Computed values

With transition-state theory on ωB97M-V//r²SCAN+rVV10 with a CCSD(T) cluster correction, we obtain for the etch step (*O)3Si(OH) + HCl(g) → (*O)3SiCl + H2O(g) (HCl replacing OH) on amorphous SiO₂ surface with 4.1 OH nm⁻² (initial Si site coordination: 4 O at 1.60/1.63/1.64/1.64 Å, A_cell = 1.45 nm²) (remark: r2SCAN+rVV10 missed its lab check on barriers; one patch of a glass that a learned potential made; one site of one small amorphous model; the surface is metastable, as it has a lower form) a log10 of the gas-surface reaction rate per open site in s⁻¹ at 1 Torr and 25 °C, gas phase as the initial state of -15.6, a log10 of the gas-surface reaction rate per open site in s⁻¹ at 1 Torr and 250 °C, gas phase as the initial state of -8.0, a log10 of the gas-surface reaction rate per open site in s⁻¹ at 1 Torr and 600 °C, gas phase as the initial state of -3.8, a log10 k_ads→TS (s⁻¹) at 25 °C, adsorbed state as reactant of -10.5, a log10 k_ads→TS (s⁻¹) at 250 °C, adsorbed state as reactant of -0.9 and a log10 k_ads→TS (s⁻¹) at 600 °C, adsorbed state as reactant of 4.2.
With transition-state theory on RPBE//r²SCAN+rVV10, we obtain for the reaction Si2H6(g) → SiH3* + SiH3* (dissociative adsorption) at two bonded surface atoms (bare Si and bare Si) on otherwise H-covered Si(110) (1.25 nm² cell) (remark: r2SCAN+rVV10 missed its lab check on barriers) a common logarithm of the barrier-crossing frequency per free site, in s⁻¹, from the gas at 1 Torr and 400 °C of -3.3, a common logarithm of the barrier-crossing frequency per free site, in s⁻¹, from the gas at 1 Torr and 600 °C of -2.1, a common logarithm of the barrier-crossing frequency per free site, in s⁻¹, from the gas at 1 Torr and 800 °C of -1.3 and a common logarithm of the barrier-crossing frequency per free site, in s⁻¹, from the gas at 1 Torr and 1000 °C of -0.7.
With transition-state theory on ωB97M-V//r²SCAN+rVV10 with a CCSD(T) cluster correction, we obtain for the reaction SiH4(g) + Cl* → H* + SiH3Cl(g) (exchange with a surface group; the two bonds swap partners) at a surface Si atom on Cl-covered Si(001)-2×1, with one Ge atom just under the site (2.36 nm² cell) (remark: not checked against measurements) a common logarithm of the barrier-crossing frequency per free site, in s⁻¹, from the gas at 1 Torr and 400 °C of -9.5, a common logarithm of the barrier-crossing frequency per free site, in s⁻¹, from the gas at 1 Torr and 600 °C of -6.6, a common logarithm of the barrier-crossing frequency per free site, in s⁻¹, from the gas at 1 Torr and 800 °C of -4.7 and a common logarithm of the barrier-crossing frequency per free site, in s⁻¹, from the gas at 1 Torr and 1000 °C of -3.4.
With transition-state theory on RPBE//r²SCAN+rVV10, we obtain for the reaction N-WF5* + NH3 → N-WF4(NH2)* + HF (co-reactant's ligand exchange; following N-H* + WF6 → N-WF5* + HF; the grafted W is bonded to one N of the surface; one surface proton has also moved) on β-Si₃N₄(0001) with 6.0 surface NH₂ and 6.0 surface NH species per square nanometre (1.50 nm² surface cell) (remark: r2SCAN+rVV10 missed its lab check on barriers; the products lie above the transition state) a common logarithm of the barrier-crossing frequency per free site, in s⁻¹, from the gas at 1 Torr and 100 °C of -13.6, a common logarithm of the barrier-crossing frequency per free site, in s⁻¹, from the gas at 1 Torr and 200 °C of -10.5, a common logarithm of the barrier-crossing frequency per free site, in s⁻¹, from the gas at 1 Torr and 300 °C of -8.6 and a common logarithm of the barrier-crossing frequency per free site, in s⁻¹, from the gas at 1 Torr and 400 °C of -7.2.